Simulation summary

[ωB97M-V/SMD//B3LYP-D4] aqueous Ge–O bond-breaking reaction between H2O and Ge(OH)3-OSiH3 (a molecular model of the oxide of SiGe), 6 additional explicit water molecules, pure water, associative mechanism (remark: this method missed its lab check; in ωB97M-V/SMD it lies below a neighboring minimum, so is no barrier from that side): Gibbs free energy of the first transition state (Ge-O bond formation) relative to the separated reactants at 25 °C = 23.3 kJ/mol, ΔG of TS2 vs. separated reactants (H transfer, 25 °C) = 32.0 kJ/mol
[ωB97M-V/SMD//B3LYP-D4] oxidative reaction between the ClO⁻ ion and the Si–H bond of Si(SiH3)2F–H (a molecular model of silicon) in aqueous medium, 1 M etchant, +3 explicit H2O, multi-step oxidation (remark: this method missed its lab check; no saddle was found, so a constrained structure stands in for it): Gibbs free energy of the first transition state (Si-O bond formation) relative to the separated reactants at 25 °C = 38.6 kJ/mol
[r²SCAN-D4/SMD//B3LYP-D4] the aqueous cleavage of the Si-C bond of SiF3-CH2SiH3 (a cluster model of SiC or SiCO) by NH2O⁻, 3 further explicit waters, etchant at 1 mol/L, associative path (remark: this method missed its lab check; no saddle was found, so a constrained structure stands in for it): Gibbs free energy of the first transition state (Si-O bond formation and 2 H transfers) relative to the separated reactants at 25 °C = 43.3 kJ/mol
[ωB97M-V/SMD//B3LYP-D4] GeH2(OH)-GeH3 germanium cluster model with its Ge-Ge bond oxidized by H2O2 and HF in aqueous solution, stepwise oxidation by 1 molar preassociated etchant with 3 added explicit waters (remark: this method missed its lab check; no saddle was found, so a constrained structure stands in for it): G_rel of the Ge–O bond-forming, H-transfer transition state TS1 (25 °C, zero at separated reactants) = 62.4 kJ/mol